beta-V2N (P-31m): calculated and measured properties

Lattice constant a: lab: 4.917 Å (β); 4.91 Å (β, hexagonal ε-Fe2N type, at nitrogen-rich phase boundary) | calculated: r2SCAN 4.874 Å; PBEsol 4.852 Å